{"formula": "Co1 Ga4 La2 Ru3", "sg": "P-4m2, no. 115", "case": "neutral native La interstitial, supercell of 30 atoms", "xc": "HSEsol", "density of states within about 0.4 eV of the Fermi energy [states/eV per atom]": 0.387, "spin polarization near EF [%]": -1.37, "M_tot per cell [Bohr magnetons]": 4.86, "largest local magnetic moment (spin contribution) [Bohr magnetons]": 1.917}
{"formula": "In3AlAs4", "sg": "Amm2", "xc": "PET-OMAD-S (machine-learned potential)", "cell volume per atom [A^3/atom]": 26.8}
{"formula": "C1 Hf1 Ti2(100) slab", "sg": "Cmmm, no. 65", "case": "d_slab = 9.2 Å", "xc": "PBEsol", "workfunction [eV]": 4.11}
{"formula": "La2AgCu", "sg": "Pmn21", "case": "Pt substituting for Ag, 1 in 8", "xc": "SG4", "density of states within about 0.4 eV of the Fermi energy [states/eV per atom]": 0.938}
{"formula": "Mg3HgZn2Te6", "sg": "P3m1", "case": "Tl substituting for Hg, 1 in 4", "xc": "r2SCAN+rVV10", "remark": "doubtful: the moment doesn't fit the electron count, so bands are partly filled on this k-mesh", "M_tot per cell [Bohr magnetons]": 0.556, "largest local magnetic moment (spin contribution) [Bohr magnetons]": 0.101}
{"formula": "C2 Ge1 Si1", "sg": "Ama2, no. 40", "xc": "rMS-RPBEl", "density of states within about 0.2 eV of the Fermi energy [states/eV per atom]": 0.252}
{"formula": "ferroelectric LiNbO3", "xc": "GW (G0W0 from HSE06)", "theoretical largest Eg near the Fermi energy [eV]": 5.704, "theoretical electronic gap between occupied and empty levels [eV]": 5.704, "experiment": "optical gap = 3.81 eV (powder, direct allowed Tauc fit, UV-Visible Tauc plot)"}
{"formula": "O3 Ru1 Ti1(010) slab", "sg": "P2_1/m, no. 11", "case": "d_slab = 11.0 Å", "xc": "r2SCAN", "surface energy [J/m^2]": 1.63}
{"formula": "Ag1 Al6", "sg": "C2/m, no. 12", "xc": "PBEsol", "density of states within about 0.4 eV of the Fermi energy [states/eV per atom]": 0.370}
{"formula": "Cd2 K2 S1 Te2", "sg": "C2/m, no. 12", "xc": "PBEsol", "average ε∞": 6.047, "direction-averaged n(0)": 2.459}
{"formula": "Cd1 O4 Zn3(100) slab", "sg": "I-42m, no. 121", "case": "d_slab = 11.7 Å", "xc": "HSE06", "surface energy [J/m^2]": 1.98}
{"formula": "B2 La1 N1 Rh2", "sg": "I4/mmm, no. 139", "xc": "PBEsol", "density of states within about 0.4 eV of the Fermi energy [states/eV per atom]": 0.183}
{"formula": "Cs2 F5 Na1 Nb1 O1", "sg": "I4mm, no. 107", "xc": "r2SCAN", "remark": "doubtful: two programs disagree under PBEsol", "c-axis lattice parameter [Å]": 8.742}
{"formula": "CrSb3S8", "sg": "R-3m", "case": "sheet, 1 layer", "xc": "r2SCAN+rVV10", "density of states within about 0.2 eV of the Fermi energy [states/eV per atom]": 0.281, "spin polarization near EF [%]": 2.72, "largest local magnetic moment (spin contribution) [Bohr magnetons]": 2.560}
{"formula": "In4 Sc5 Zr1", "sg": "P4/mmm, no. 123", "case": "neutral antisite In on the Zr sublattice, supercell of 40 atoms", "xc": "TASK", "density of states within about 0.4 eV of the Fermi energy [states/eV per atom]": 0.734}
{"formula": "Ag1 Ba1 Sb1", "sg": "P6_3/mmc, no. 194", "case": "Ni substituting for Ag, 1 of 8 replaced", "xc": "HSE06", "remark": "doubtful: it includes the strain energy of another functional's geometry", "ΔE_sub [eV]": 0.87}
{"formula": "F6 Na2 Th1", "sg": "P-31m, no. 162", "xc": "PBEsol", "G_VRH [GPa]": 18.49, "Hill-averaged Young's modulus [GPa]": 47.97, "elastic stiffness c11 [GPa]": 53.63, "elastic stiffness c12 [GPa]": 25.61, "elastic stiffness c13 [GPa]": 35.32}
{"formula": "Br1 Mn1 Sb1 Se2(001) slab", "sg": "Pnma, no. 62", "case": "d_slab = 12.7 Å", "xc": "PBEsol", "remark": "not the ground state", "IP [eV]": 4.28}
{"formula": "ScPd7Ge2", "case": "(100) film, about 8 Å thick (on the ordered crystal's own axes), with Cu for the outermost Pd", "xc": "BEEF-vdW", "remark": "doubtful: the cells may differ in a second way, such as a distortion that only some of them made, so their differences needn't come from the stated change", "density of states within about 0.2 eV of the Fermi energy [states/eV per atom]": 0.430}
{"formula": "ScMnAsO", "sg": "P4/nmm", "case": "neutral Mn vacancy, 32-atom cell", "xc": "PBEsol+DMFT", "largest persistent d-electron local moment in the paramagnet [Bohr magnetons]": 3.332, "max. instantaneous d moment [Bohr magnetons]": 3.542}
{"formula": "F1 Lu1 O3 Se1(100) slab", "sg": "P2_1/m, no. 11", "case": "d_slab = 8.5 Å", "xc": "r2SCAN+rVV10", "surface energy [J/m^2]": 0.62}
{"formula": "Ba1 Hg1 S4 Sn1", "sg": "Ama2, no. 40", "case": "K substituting for Ba, 1 of 4 replaced", "xc": "HSE06", "remark": "doubtful: a missing or small moment may come from starting with too little spin, or none", "ΔE_sub [eV]": 4.28}
{"formula": "Rh3 Ta1(0001) slab", "sg": "P6_3/mmc, no. 194", "case": "d_slab = 6.6 Å", "xc": "r2SCAN", "density of states within about 0.2 eV of the Fermi energy [states/eV per atom]": 1.053}
{"formula": "Ga2 S1 Se1", "sg": "R3m, no. 160", "case": "two-dimensional structure, 2-layer slab", "xc": "r2SCAN+D3(BJ)", "cleaving energy [J/m^2]": 0.27}